Simulation summary

According to r2SCAN+rVV10, Bi₂Mn₂Sr (#139) has a mass density of 7.36 g cm⁻³, a decomposition energy (negative if stable) of 34 meV atom⁻¹ and a cohesive energy of 3.24 eV atom⁻¹. Experiment gives Cr3Ge (Pm-3n) a density of 7.28 g/cm³ (cubic). At the DFT-PBE level, A15 Cr₃Ge shows a mass density of 7.89 g cm⁻³, a decomposition energy (negative if stable) of -109 meV atom⁻¹, a cohesive energy of 4.13 eV atom⁻¹ and an electronic density of states at the Fermi level N(EF) of 0.79 per eV per atom. At the DFT-PBE level, Ag₂Mg₂EuBa (#31) shows a mass density of 5.32 g cm⁻³, a decomposition energy (negative if stable) of 9 meV atom⁻¹, a cohesive energy of 2.22 eV atom⁻¹ and an electronic density of states at the Fermi level N(EF) of 0.79 per eV per atom. According to DFT-r2SCAN, Co₅Li₃O₁₀ (#12) has a mass density of 4.93 g cm⁻³, a decomposition energy (negative if stable) of 28 meV atom⁻¹, a cohesive energy of 4.70 eV atom⁻¹ and an electronic density of states at the Fermi level N(EF) of 0.20 per eV per atom. At the DFT-r2SCAN level, ZrOSe (#129) shows a mass density of 6.86 g cm⁻³ and a decomposition energy (negative if stable) of 58 meV atom⁻¹. According to DFT-PBE, WV₂B₄ (#71) has a mass density of 8.71 g cm⁻³, a decomposition energy (negative if stable) of 79 meV atom⁻¹, a cohesive energy of 6.93 eV atom⁻¹ and an electronic density of states at the Fermi level N(EF) of 0.41 per eV per atom. According to DFT-r2SCAN, SiB2P2 (R3m) (no spin) has a mass density of 2.83 g cm⁻³, a cohesive energy of 4.98 eV atom⁻¹ and an electronic density of states at the Fermi level N(EF) of 0.14 per eV per atom. According to DFT-r2SCAN, MgLi₂GeS₄ (#7) has a mass density of 2.37 g cm⁻³, a decomposition energy (negative if stable) of -15 meV atom⁻¹ and a cohesive energy of 3.78 eV atom⁻¹. According to DFT-r2SCAN, V₄Rb₂O₉ (#12) has a mass density of 3.48 g cm⁻³, a decomposition energy (negative if stable) of 95 meV atom⁻¹, a cohesive energy of 5.55 eV atom⁻¹ and an electronic density of states at the Fermi level N(EF) of 0.26 per eV per atom. According to DFT-r2SCAN, ZnBe2N2 (R-3m) has a mass density of 4.17 g cm⁻³, a decomposition energy (negative if stable) of 111 meV atom⁻¹ and a cohesive energy of 4.44 eV atom⁻¹. At the r2SCAN+D3 level, TeSe₂ (#3) shows a mass density of 5.15 g cm⁻³ and a decomposition energy (negative if stable) of 40 meV atom⁻¹. According to r2SCAN+U, Fe₃Ag₂O₂F₇ (#123) has a mass density of 5.07 g cm⁻³. At the DFT-HSE06 level, TlAuRb₂ (#63) shows a mass density of 5.49 g cm⁻³. At the r2SCAN+rVV10 level, ZrAc₂SeS₄ (#26) shows a mass density of 6.33 g cm⁻³, a decomposition energy (negative if stable) of 28 meV atom⁻¹ and a cohesive energy of 5.85 eV atom⁻¹. According to DFT-r2SCAN, Na2La2SnGe (Pmm2) has a mass density of 4.97 g cm⁻³, a cohesive energy of 3.45 eV atom⁻¹ and an electronic density of states at the Fermi level N(EF) of 0.063 per eV per atom. At the DFT-PBE level, Mg(CN)2 (P-43m) shows a mass density of 1.05 g cm⁻³, a decomposition energy (negative if stable) of 389 meV atom⁻¹ and a cohesive energy of 5.65 eV atom⁻¹. According to DFT-r2SCAN, RuOsAl2 (Fm-3m) has a mass density of 10.72 g cm⁻³, a decomposition energy (negative if stable) of 21 meV atom⁻¹, a cohesive energy of 5.98 eV atom⁻¹ and an electronic density of states at the Fermi level N(EF) of 0.69 per eV per atom. At the DFT-PBE level, PtCuPrO₄ (#15) shows a mass density of 8.71 g cm⁻³, a decomposition energy (negative if stable) of -22 meV atom⁻¹ and an electronic density of states at the Fermi level N(EF) of 0.44 per eV per atom. According to DFT-r2SCAN, GaCuBr₄ (#112) has a mass density of 4.24 g cm⁻³, a decomposition energy (negative if stable) of -38 meV atom⁻¹ and a cohesive energy of 2.79 eV atom⁻¹. According to r2SCAN+rVV10, Pa₃O₅Cl₅ (#38) has a mass density of 5.52 g cm⁻³, a decomposition energy (negative if stable) of 110 meV atom⁻¹ and a cohesive energy of 6.20 eV atom⁻¹. According to DFT-r2SCAN, PtThC₆ (#164) has a mass density of 8.09 g cm⁻³, a decomposition energy (negative if stable) of 91 meV atom⁻¹, a cohesive energy of 7.40 eV atom⁻¹ and an electronic density of states at the Fermi level N(EF) of 0.21 per eV per atom. At the DFT-r2SCAN level, CrAlLi₃N₄ (#82) shows a mass density of 2.78 g cm⁻³, a decomposition energy (negative if stable) of 141 meV atom⁻¹ and a cohesive energy of 4.24 eV atom⁻¹. At the DFT-r2SCAN level, Al₂ZnPtNi₂ (#164) shows a mass density of 9.46 g cm⁻³, a decomposition energy (negative if stable) of 32 meV atom⁻¹, a cohesive energy of 4.59 eV atom⁻¹ and an electronic density of states at the Fermi level N(EF) of 0.45 per eV per atom. At the DFT-PBE level, CaKPS₄ (#4) shows a mass density of 2.16 g cm⁻³, a decomposition energy (negative if stable) of -46 meV atom⁻¹ and a cohesive energy of 3.79 eV atom⁻¹. At the DFT-PBE level, Mn4Fe7Ge4 (P-43m) shows a mass density of 8.28 g cm⁻³, a decomposition energy (negative if stable) of 36 meV atom⁻¹, a cohesive energy of 4.40 eV atom⁻¹ and an electronic density of states at the Fermi level N(EF) of 0.88 per eV per atom. At the DFT-r2SCAN level, MoPt2Zn (P4/mmm) shows a mass density of 15.60 g cm⁻³, a decomposition energy (negative if stable) of 25 meV atom⁻¹, a cohesive energy of 5.08 eV atom⁻¹ and an electronic density of states at the Fermi level N(EF) of 0.49 per eV per atom. According to DFT-r2SCAN, BeLuC (#131) has a mass density of 8.14 g cm⁻³, a cohesive energy of 5.60 eV atom⁻¹ and an electronic density of states at the Fermi level N(EF) of 0.56 per eV per atom. According to DFT-r2SCAN, Sn₂Mn₃ (#62) has a mass density of 7.24 g cm⁻³, a decomposition energy (negative if stable) of -17 meV atom⁻¹, a cohesive energy of 3.30 eV atom⁻¹ and an electronic density of states at the Fermi level N(EF) of 0.58 per eV per atom. At the DFT-r2SCAN level, PdMnSb (#129) shows a mass density of 8.31 g cm⁻³, a decomposition energy (negative if stable) of 80 meV atom⁻¹, a cohesive energy of 3.69 eV atom⁻¹ and an electronic density of states at the Fermi level N(EF) of 0.32 per eV per atom. According to r2SCAN+U, FeCdF₄ (#80) has a mass density of 5.41 g cm⁻³ and a decomposition energy (negative if stable) of 35 meV atom⁻¹. According to r2SCAN+rVV10, Hg3MoO6 (P-1) has a mass density of 8.82 g cm⁻³, a decomposition energy (negative if stable) of 37 meV atom⁻¹ and a cohesive energy of 3.64 eV atom⁻¹. According to DFT-r2SCAN, TlAg3O3 (P2/c) has a mass density of 8.54 g cm⁻³, a decomposition energy (negative if stable) of 23 meV atom⁻¹, a cohesive energy of 3.10 eV atom⁻¹ and an electronic density of states at the Fermi level N(EF) of 0.13 per eV per atom.